Computed values

Within PBEsol+DMFT, tetragonal InNi$_2$ScN (P4/mmm) is found to have a long-time d-shell moment in the paramagnet (maximum over sites) of 0.142 Bohr magnetons, a largest instantaneous d-electron local moment of 1.049 Bohr magnetons and a QP mass enhancement of 1.420.